* thermal ALD of NiSi2 on Si-terminated NiSi2(111) from NiCl2, then SiH3CH3, doses: 10 Pa for 2 s then 100 Pa for 10 s, with 5 s purges: a mean-field microkinetic model on r2SCAN+rVV10//rev-vdW-DF2 (worse than guessing on published processes) (remark: this model missed its lab check; growth from the precursor alone may be false; some by-products' volatility is assumed; saturation is unsure, as dense layers rebuild the surface; no growth of NiSi2; that may be false, as this functional puts deposition too far uphill; not yet steady) net number of Ni atoms deposited per unit area per cycle at 100 °C 0.029 atoms/nm², net number of Si atoms deposited per unit area per cycle at 100 °C -0.0061 atoms/nm²
* monoclinic HfO2 (P21/c, monoclinic), Si substitutional on Hf paired with a C substitutional on O (Si_Hf–C_O), charge +3, spin 1/2, on the O site with 3 Hf at a mean 2.08 Å, about C1 symmetry, nucleus: Hf with 6 O at 2.02 to 2.23 Å and 1 C at 2.71 Å, 2.71 Å from the atom with the most spin: PBEsol on HSE06 geometries (remark: the isotropic part lacks core polarization) ¹⁷⁷Hf Fermi contact hyperfine interaction -5.25 MHz, ¹⁷⁷Hf anisotropic hyperfine parameter b (A∥ = a + 2b) 5.00 MHz
* monoclinic HfZrO4 (Pc, monoclinic), Cu substitutional on Hf (Cu_Hf), atomically ordered alloy, global-minimum geometry for each charge state q: r2SCAN (remark: not checked against measurements) ε(-/2-) − Ev 1.25 eV, dε(-1/-2)/dP, referenced to the VBM 13 meV/GPa, pressure coefficient of EC − ε(-1/-2) 0 meV/GPa
* clean NiSi(010) (Pnma setting, b the shortest axis), F atom (bonded to C) of intact adsorbed CF, surface concentration Γ = 0.89 nm⁻²: r2SCAN ΔSCF on r2SCAN+rVV10 geometries (remark: its lab check passed, but had no case like this; the thin slab distorts; the surface is metastable, as it has a lower form; a bond of the surface opens) F 1s BE (vs. EF, one-point calibration to experiment) 684.98 eV